Simulation summary

## C₁₃H₁₆ClN₅O₃PtS [P1̄]
r²SCAN+rVV10 results
average Bader charge of Pt: 0.69 e
average Bader charge of C: 0.18 e
average Bader charge of O: -0.58 e
average Bader charge of N: -0.77 e
average Bader charge of H: 0.18 e
average Bader charge of S: 0.39 e

## C₁₀H₁₁BrO₃ [Cc]
r²SCAN+rVV10 results
average Bader charge of C: 0.29 e
average Bader charge of H: 0.07 e
average Bader charge of O: -1.14 e
average Bader charge of Br: -0.15 e

## Fe₃Rh [Fm3̄m]
r2SCAN results
average Bader charge of Fe: 0.29 e
average Bader charge of Rh: -0.88 e

## Y₂Mg₃Al₂ [Cmmm]
r2SCAN results
average Bader charge of Y: 1.26 e
average Bader charge of Mg: 0.06 e
average Bader charge of Al: -1.35 e

## ordered YPd₂Ga₁.₅Al₀.₅ [P4̄m2]
r2SCAN results
average Bader charge of Y: 1.79 e
average Bader charge of Pd: -1.31 e
average Bader charge of Ga: 0.05 e
average Bader charge of Al: 1.52 e

## Co(SCN)2 [C2/m]
r²SCAN+rVV10 results
average Bader charge of Co: 1.20 e
average Bader charge of C: 0.61 e
average Bader charge of N: -1.40 e
average Bader charge of S: 0.19 e

## Mn₂CrSe₃S [Cm]
r2SCAN results
average Bader charge of Mn: 1.21 e
average Bader charge of Cr: 1.28 e
average Bader charge of Se: -0.90 e
average Bader charge of S: -1.01 e

## C₁₂H₁₄Cl₂N₂Zn [C2/c]
r²SCAN+rVV10 results
average Bader charge of N: -1.22 e
average Bader charge of H: 0.17 e
average Bader charge of Zn: 1.18 e
average Bader charge of C: 0.02 e
average Bader charge of Cl: -0.70 e

## YInGa2 [P4/mmm]
r2SCAN results
average Bader charge of Y: 1.48 e
average Bader charge of In: -0.30 e
average Bader charge of Ga: -0.59 e

## Mg₃Ag₂Ga₉ [Immm]
r2SCAN results
average Bader charge of Mg: 1.57 e
average Bader charge of Ag: -0.53 e
average Bader charge of Ga: -0.40 e

## CoSi₄ [P3₁21]
r2SCAN results
average Bader charge of Co: -0.88 e
average Bader charge of Si: 0.22 e

## Ag₃CrBr₂F₆ [P1̄]
r²SCAN+U results
average Bader charge of Ag: 0.78 e
average Bader charge of Cr: 2.28 e
average Bader charge of Br: -0.29 e
average Bader charge of F: -0.68 e

## YRhGe3 [Pmn21]
r2SCAN results
average Bader charge of Y: 1.71 e
average Bader charge of Rh: -0.93 e
average Bader charge of Ge: -0.26 e

## BaPtGe3 [I4mm]
r2SCAN results
average Bader charge of Ba: 1.27 e
average Bader charge of Pt: -1.09 e
average Bader charge of Ge: -0.06 e

## LiAg₅Br₆ [P3m1]
r²SCAN+rVV10 results
average Bader charge of Li: 0.91 e
average Bader charge of Ag: 0.44 e
average Bader charge of Br: -0.52 e

## Ca3Zn2Sb4 [C2/m]
r²SCAN+rVV10 results
average Bader charge of Ca: 1.41 e
average Bader charge of Zn: 0.20 e
average Bader charge of Sb: -1.16 e

## YCo₃Ga₂ [P6̄2m]
r2SCAN results
average Bader charge of Y: 1.71 e
average Bader charge of Co: -0.42 e
average Bader charge of Ga: -0.22 e

## CsSc₃(SeO₃)₂F₆ [P3̄m1]
r2SCAN results
average Bader charge of Cs: 0.92 e
average Bader charge of Sc: 2.23 e
average Bader charge of Se: 2.10 e
average Bader charge of O: -1.18 e
average Bader charge of F: -0.79 e

## C4H2O4N2 [P21/c]
r²SCAN+rVV10 results
average Bader charge of C: 1.58 e
average Bader charge of H: 0.53 e
average Bader charge of O: -1.18 e
average Bader charge of N: -1.33 e

## Au3ZnAl [Cmcm]
r2SCAN results
average Bader charge of Au: -0.86 e
average Bader charge of Zn: 0.65 e
average Bader charge of Al: 1.93 e

## KCoF₆ [R3̄m]
r²SCAN+U results
average Bader charge of K: 0.93 e
average Bader charge of Co: 2.13 e
average Bader charge of F: -0.51 e

## Ba₂FeInO₆ [Fm3̄m]
r²SCAN+U results
average Bader charge of Ba: 1.59 e
average Bader charge of Fe: 1.99 e
average Bader charge of In: 1.97 e
average Bader charge of O: -1.19 e

## silver lanthanum double tungstate [P1̄]
r2SCAN results
average Bader charge of Ag: 0.75 e
average Bader charge of La: 2.30 e
average Bader charge of W: 3.06 e
average Bader charge of O: -1.15 e

## BaYAuSi3 [Fmmm]
r2SCAN results
average Bader charge of Ba: 1.18 e
average Bader charge of Y: 1.75 e
average Bader charge of Au: -1.63 e
average Bader charge of Si: -0.43 e

## RbTbZnTe₃ [Cmcm]
r²SCAN+rVV10 results
average Bader charge of Rb: 0.80 e
average Bader charge of Tb: 1.78 e
average Bader charge of Zn: 0.52 e
average Bader charge of Te: -1.03 e

## C₁₂H₁₂Cl₂CuN₂O₁₀ [P1̄]
r²SCAN+rVV10 results
average Bader charge of N: -1.33 e
average Bader charge of H: 0.30 e
average Bader charge of Cu: 1.22 e
average Bader charge of C: 0.17 e
average Bader charge of O: -1.08 e
average Bader charge of Cl: 3.30 e

## Ca11Cu4In9 [Cmmm]
r2SCAN results
average Bader charge of Ca: 1.30 e
average Bader charge of Cu: -1.00 e
average Bader charge of In: -1.15 e

## Na₂TlBiBr₆ [R3]
r²SCAN+rVV10 results
average Bader charge of Na: 0.88 e
average Bader charge of Tl: 0.70 e
average Bader charge of Bi: 1.54 e
average Bader charge of Br: -0.66 e

## CoRu [Pmma]
r2SCAN results
average Bader charge of Co: 0.15 e
average Bader charge of Ru: -0.15 e

## Ag₃FeCl₂F₆ [C2/m]
r²SCAN+U results
average Bader charge of Ag: 0.98 e
average Bader charge of Fe: 2.13 e
average Bader charge of Cl: -0.37 e
average Bader charge of F: -0.72 e

## Ca2Mg2Zn [R-3m]
r2SCAN results
average Bader charge of Ca: 1.23 e
average Bader charge of Mg: -0.23 e
average Bader charge of Zn: -2.00 e

## Mg₃NiIr₂In₃ [P6̄2m]
r2SCAN results
average Bader charge of Mg: 1.60 e
average Bader charge of Ni: -0.82 e
average Bader charge of Ir: -2.02 e
average Bader charge of In: 0.02 e